(100)-oriented MgZn₄SeTe₄ surface (space group Imm2, orthorhombic), d_slab = 4.4 Å
functional: DFT-PBEsol
calculated electronic band gap: 2.20 eV